Computed values

Cs2Li5P2 (space group P-3m1) / PBEsol / mass per unit volume: 2.68 g/cm3 / N(EF): 0.25 per eV per atom
PaCO (space group C2/m) / r2SCAN / mass per unit volume: 10.78 g/cm3 / energy relative to competing phases: -39 meV/atom / crystal binding energy relative to isolated atoms: 7.76 eV/atom / N(EF): 0.26 per eV per atom
LiPtAs (space group F-43m) / r2SCAN / mass per unit volume: 9.25 g/cm3 / N(EF): 0.48 per eV per atom
CrSb2S4Br (space group C2/m) / r2SCAN+rVV10 / mass per unit volume: 4.58 g/cm3 / energy relative to competing phases: 30 meV/atom / crystal binding energy relative to isolated atoms: 3.50 eV/atom
LuSbO3 (space group R-3) / r2SCAN+rVV10 / mass per unit volume: 6.64 g/cm3 / energy relative to competing phases: 130 meV/atom / crystal binding energy relative to isolated atoms: 5.80 eV/atom
BeNH (space group P4/nmm) / rev-vdW-DF2 / mass per unit volume: 1.84 g/cm3 / energy relative to competing phases: -4 meV/atom
KAgTe (space group P63/mmc) / r2SCAN+rVV10 / mass per unit volume: 4.95 g/cm3 / energy relative to competing phases: -32 meV/atom / crystal binding energy relative to isolated atoms: 2.94 eV/atom
NaMgBi (space group P-62m) / r2SCAN / mass per unit volume: 5.14 g/cm3 / crystal binding energy relative to isolated atoms: 2.15 eV/atom / N(EF): 0.042 per eV per atom
YPoSe (space group Immm) / r2SCAN+rVV10 / mass per unit volume: 7.15 g/cm3 / energy relative to competing phases: 57 meV/atom / crystal binding energy relative to isolated atoms: 4.71 eV/atom / N(EF): 0.16 per eV per atom
LuGaSeS (space group R3m) / r2SCAN / mass per unit volume: 6.05 g/cm3 / energy relative to competing phases: 168 meV/atom / crystal binding energy relative to isolated atoms: 4.57 eV/atom
Ca2Pd2NH (space group Pmmm) / r2SCAN / mass per unit volume: 5.32 g/cm3 / energy relative to competing phases: 167 meV/atom / crystal binding energy relative to isolated atoms: 3.90 eV/atom / N(EF): 0.31 per eV per atom
NaZrMnH6 (space group P63mc) / r2SCAN / mass per unit volume: 4.21 g/cm3 / energy relative to competing phases: 27 meV/atom / crystal binding energy relative to isolated atoms: 2.98 eV/atom
CsCd4AsS3 (space group P3m1) / r2SCAN+rVV10 / mass per unit volume: 5.10 g/cm3 / energy relative to competing phases: 44 meV/atom / crystal binding energy relative to isolated atoms: 2.75 eV/atom
Se2Br2 (space group Pbcn) / r2SCAN+rVV10 / mass per unit volume: 4.17 g/cm3 / energy relative to competing phases: 22 meV/atom / crystal binding energy relative to isolated atoms: 2.17 eV/atom
La2C3 (space group C2/m) / r2SCAN+rVV10 / mass per unit volume: 6.24 g/cm3 / energy relative to competing phases: 25 meV/atom / crystal binding energy relative to isolated atoms: 6.62 eV/atom / N(EF): 0.33 per eV per atom [experimental value: La2C3 (I-43d): density = 6.08 g/cm³]
LiPd2PtH2 (space group Pmm2) / r2SCAN / mass per unit volume: 11.07 g/cm3 / energy relative to competing phases: 45 meV/atom / crystal binding energy relative to isolated atoms: 3.62 eV/atom / N(EF): 0.26 per eV per atom
Ni7P4 (space group P-43m) / PBEsol / mass per unit volume: 6.52 g/cm3 / N(EF): 0.79 per eV per atom
TiO2 (space group P-31m) / r2SCAN+rVV10 / mass per unit volume: 4.37 g/cm3 / crystal binding energy relative to isolated atoms: 6.84 eV/atom [experimental value: TiO2 (phase not stated): cohesive energy = 6.45 eV per atom (heats of formation); TiO2 (rutile, P42/mnm): density = 4.25 g/cm³]
monoclinic Na2CO3 / r2SCAN / mass per unit volume: 2.61 g/cm3 / energy relative to competing phases: -234 meV/atom / crystal binding energy relative to isolated atoms: 4.92 eV/atom [experimental value: density = 2.54 g/cm³ (natrite), cohesive energy = 2809.5 kJ/mol (298 K)]
LiMg3InAl (space group P4mm) / r2SCAN / mass per unit volume: 2.98 g/cm3 / energy relative to competing phases: 74 meV/atom / crystal binding energy relative to isolated atoms: 2.19 eV/atom / N(EF): 0.34 per eV per atom
La4As3 (space group I-43d) / r2SCAN+rVV10 / mass per unit volume: 6.70 g/cm3 / energy relative to competing phases: 21 meV/atom / crystal binding energy relative to isolated atoms: 5.28 eV/atom / N(EF): 1.05 per eV per atom
LaHgTe (space group P4/nmm) / r2SCAN / mass per unit volume: 8.38 g/cm3 / energy relative to competing phases: 70 meV/atom / crystal binding energy relative to isolated atoms: 3.42 eV/atom / N(EF): 0.74 per eV per atom
Hf2ZnN (space group P63/mmc) / r2SCAN+rVV10 / mass per unit volume: 11.78 g/cm3 / energy relative to competing phases: 104 meV/atom / crystal binding energy relative to isolated atoms: 6.04 eV/atom / N(EF): 0.37 per eV per atom
Dy2CoAs2 (space group P63/mmc) / r2SCAN / mass per unit volume: 8.68 g/cm3 / energy relative to competing phases: 205 meV/atom / N(EF): 0.26 per eV per atom